SnCl3 (P-31m, #162) by rev-vdW-DF2 → density of states at the Fermi level 1.144 states/eV per atom
HfSi5N8 (Pm) by DFT (LDA) (remark: doubtful) → mean electron mass 0.99 m_e